Within r2SCAN+rVV10, the reaction Zn-O + CH3OH → Zn-OCH3 + H-O of one molecule with one Zn-O bond in Zn₂SiO₄ (amorphous) (at one 2.01 Å bond picked as typical, with the attacked Zn bonded to 4 O, and the leaving O to 1 Si and 3 Zn at angles of 95°, 123° and 135° to the bond, in the product) (remark: a learned potential made the glass; other bonds change too) is found to have a net atomic charge on the attacked Zn (Bader) of 1.32 e, a net atomic charge of the leaving O from Bader analysis of -1.50 e, a partial charge (Bader) on the molecule's O of -1.20 e and a net atomic charge of the transferred H from Bader analysis of 0.68 e.